{"compound": "ZnEt2 adsorbed on GaN(0001), with three Cl for every four top Ga atoms", "system": "adsorbed without dissociation, 0.95/nm²", "method": "HSE06-D3//r2SCAN+rVV10", "remark": "not checked against measurements; the slab has an unscreened polarization field", "Ead (negative values indicate attraction to the surface) [eV]": -0.55}
{"compound": "SiH3CH3 adsorbed on Si-terminated C54-TiSi2(111) precovered with 3.9 (Cp) per nm²", "system": "supercell area of 1.82 nm²", "method": "r2SCAN+rVV10//rev-vdW-DF2", "remark": "the same calculation in rev-vdW-DF2 missed its lab check on clean surfaces; the layer has a lower arrangement that the search missed", "adsorption energy, with more negative values meaning stronger binding [eV]": -0.32}
{"compound": "HCl on Ru/Si-terminated RuSi(110) (CsCl type) with 8.2 Cl/nm² precoverage", "system": "supercell area of 0.97 nm²", "method": "r2SCAN+rVV10//rev-vdW-DF2", "remark": "the same calculation in rev-vdW-DF2 missed its lab check on clean surfaces; the surface itself rearranges; the layer has a lower arrangement that the search missed; the search may have missed a lower arrangement of the layer", "adsorption energy, with more negative values meaning stronger binding [eV]": -0.22}
{"compound": "Mo(CO)₆ on 1L h-BN, free-standing", "system": "adsorbed without dissociation, 0.74/nm²", "method": "rev-vdW-DF2//r2SCAN+rVV10", "remark": "not checked against measurements", "Ead (negative values indicate attraction to the surface) [eV]": -0.33}
{"compound": "Cu(iPr-amd) adsorbed on Al/Cu-terminated η2-CuAl(001) (axes b < c < a)", "system": "iPr-amd: N,N'-diisopropylacetamidinate", "method": "r2SCAN+rVV10//rev-vdW-DF2", "remark": "the same calculation in rev-vdW-DF2 missed its lab check", "adsorption energy, with more negative values meaning stronger binding [eV]": -4.74, "formation energy ΔEf with respect to solid copper and gaseous CH₄, NH₃ and H₂ [eV]": 6.15}
{"compound": "NH2 adsorbed on bare rutile GeO2(110)", "system": "coverage 0.93 per nm², intact", "method": "rev-vdW-DF2//r2SCAN+rVV10", "remark": "not checked against measurements; depends on the slab's thickness", "Ead (negative values indicate attraction to the surface) [eV]": -1.52}
{"compound": "SiI₃N(C(CH₃)(NCH₃))(CH₃) fragment on Co–Si-terminated CoSi₂ (110)", "method": "RPBE//rev-vdW-DF2", "remark": "the same calculation in rev-vdW-DF2 missed its lab check; a lower, chelated state may have been missed; some starts fell apart, so it may be short-lived", "adsorption energy, with more negative values meaning stronger binding [eV]": 1.33, "formation energy with respect to gaseous CH₄, NH₃, SiH₄, HI and H₂ [eV]": 4.64}
{"compound": "atomic Cl adsorbed on Al/Rh-terminated RhAl(110) precovered with 8.9 O per nm²", "system": "1.01 nm² cell", "method": "optB88-vdW//rev-vdW-DF2", "remark": "the same calculation in rev-vdW-DF2 missed its lab check on clean surfaces; the surface itself rearranges; may include a further rebuilding of the surface", "adsorption energy, with more negative values meaning stronger binding [eV]": -3.62, "change in adsorption energy relative to the clean surface (positive = weaker binding) [eV]": -0.11}
{"compound": "AlI on Al-terminated θ-CuAl₂(001) with 15.7 Al/nm² precoverage", "system": "supercell area of 1.46 nm²", "method": "r2SCAN+rVV10//rev-vdW-DF2", "remark": "the same calculation in rev-vdW-DF2 missed its lab check on clean surfaces; the surface itself rearranges", "adsorption energy, with more negative values meaning stronger binding [eV]": -2.39, "change in adsorption energy relative to the clean surface (positive = weaker binding) [eV]": -0.17}
{"compound": "Ru(acac)3 adsorbed on Ru(0001) precovered with 5.0 CH3 per nm²", "system": "1.59 nm² cell, acac: acetylacetonate", "method": "optB88-vdW//rev-vdW-DF2", "remark": "the same calculation in rev-vdW-DF2 missed its lab check on clean surfaces", "adsorption energy, with more negative values meaning stronger binding [eV]": -1.60, "change in adsorption energy relative to the clean surface (positive = weaker binding) [eV]": 1.47}
{"compound": "HNMe2 adsorbed on bare tetragonal SrTiO3(001), TiO2-ended", "system": "adsorbed without dissociation, 0.83/nm²", "method": "ωB97M-V//r2SCAN+rVV10", "remark": "the real surface's reconstruction is left out", "Ead (negative values indicate attraction to the surface) [eV]": -1.63}
{"compound": "SiHCl₃ adsorbed on the CH₃-precovered Si-terminated NbSi₂(101̄2) surface (7.8 CH₃/nm²)", "system": "supercell area of 1.53 nm²", "method": "rev-vdW-DF2", "remark": "this method missed its lab check on clean surfaces; the surface itself rearranges; may include a further rebuilding of the surface", "adsorption energy, with more negative values meaning stronger binding [eV]": -0.33}
{"compound": "ZrCp2Cl2 adsorbed on Si-terminated ZrSi2(021) (axes c < a < b)", "method": "rev-vdW-DF2", "remark": "this method missed its lab check", "adsorption energy, with more negative values meaning stronger binding [eV]": -1.10, "formation energy ΔEf with respect to solid zirconium and gaseous CH₄, HCl and H₂ [eV]": 5.44}
{"compound": "ethanethiol on the bare IrO₂(110) surface", "system": "adsorbed without dissociation, 0.83/nm²", "method": "vdW-DF2", "remark": "the same calculation in r2SCAN+rVV10 missed its lab check; the thin slab distorts; at best metastable, as a reacted form is lower in r2SCAN+rVV10", "Ead (negative values indicate attraction to the surface) [eV]": -2.14}
{"compound": "I(ads) on Rh(111) predosed with F to 9.9 atoms per nm²", "system": "supercell area of 1.01 nm²", "method": "r2SCAN+rVV10//rev-vdW-DF2", "remark": "the same calculation in rev-vdW-DF2 missed its lab check on clean surfaces; the slab's lower magnetic state isn't used", "adsorption energy, with more negative values meaning stronger binding [eV]": -3.11, "change in adsorption energy relative to the clean surface (positive = weaker binding) [eV]": 0.51}
{"compound": "I(ads) on Ir(111) predosed with Cl to 7.8 atoms per nm²", "system": "supercell area of 1.03 nm²", "method": "r2SCAN+rVV10//rev-vdW-DF2", "remark": "the same calculation in rev-vdW-DF2 missed its lab check on clean surfaces; the layer rearranges into a higher form than its reference, and a lower one may exist; the search may have missed a lower arrangement of the layer", "adsorption energy, with more negative values meaning stronger binding [eV]": -2.19, "change in adsorption energy relative to the clean surface (positive = weaker binding) [eV]": 1.16}
{"compound": "SiCl₄ on Co/Si-terminated CoSi(100) + 1.3 iPr-amd/nm² precoverage", "system": "1.56 nm² cell, iPr-amd: N,N'-diisopropylacetamidinate", "method": "rev-vdW-DF2", "remark": "this method missed its lab check on clean surfaces", "adsorption energy, with more negative values meaning stronger binding [eV]": -0.47}
{"compound": "Ti(N(CH₃)₂)2Cl₂* on Si/Ti-terminated Ti₅Si₃(0001)", "method": "RPBE//rev-vdW-DF2", "remark": "the same calculation in rev-vdW-DF2 missed its lab check", "adsorption energy, with more negative values meaning stronger binding [eV]": -1.18, "formation energy referenced to solid Ti and gas-phase CH₄, NH₃, HCl and H₂ [eV]": -0.14}
{"compound": "Mo(CO)₆ adsorbate on tetragonal MoSi₂(112) (Si termination) precovered with CO at 8.5 nm⁻²", "system": "supercell area of 1.65 nm²", "method": "RPBE//rev-vdW-DF2", "remark": "the same calculation in rev-vdW-DF2 missed its lab check on clean surfaces; the surface itself rearranges; the layer rearranges into a lower form than its reference; an adsorbed state may be short-lived; may include a further rebuilding of the surface; the layer is metastable", "adsorption energy, with more negative values meaning stronger binding [eV]": 2.99, "change in adsorption energy relative to the clean surface (positive = weaker binding) [eV]": 1.98}
{"compound": "C₂H₄ on clean MgO(100)", "system": "adsorbed without dissociation, 0.71/nm²", "method": "ωB97M-V//r2SCAN+rVV10", "Ead (negative values indicate attraction to the surface) [eV]": -0.32}
{"compound": "Ni(iPr-dad)2 adsorbed on Ni(111)", "system": "iPr-dad: 1,4-diisopropyl-1,4-diazabutadiene", "method": "rev-vdW-DF2", "remark": "this method missed its lab check", "adsorption energy, with more negative values meaning stronger binding [eV]": -2.99}
{"compound": "chd adsorbed on Mo(110) precovered with 2.9 (CH3)3CN per nm²", "system": "1.75 nm² cell, chd: 1,3-cyclohexadiene", "method": "r2SCAN+rVV10//rev-vdW-DF2", "remark": "the same calculation in rev-vdW-DF2 missed its lab check on clean surfaces", "adsorption energy, with more negative values meaning stronger binding [eV]": -1.79}
{"compound": "SiHCl₃ on clean GaAs(110)", "system": "adsorbed without dissociation, 0.74/nm²", "method": "rev-vdW-DF2//r2SCAN+rVV10", "remark": "the same calculation in r2SCAN+rVV10 missed its lab check; at best metastable, as a reacted form is lower in r2SCAN+rVV10", "Ead (negative values indicate attraction to the surface) [eV]": -0.40}
{"compound": "TiBr4 adsorbed on Al-terminated γ-TiAl(110) precovered with 3.7 CH3CH(CH2)CH3 per nm²", "system": "supercell area of 1.37 nm²", "method": "optB88-vdW//rev-vdW-DF2", "remark": "the same calculation in rev-vdW-DF2 missed its lab check on clean surfaces; the surface itself rearranges; the program warned about an electronic state; an adsorbed state may be short-lived; may include a further rebuilding of the surface", "adsorption energy, with more negative values meaning stronger binding [eV]": -0.61}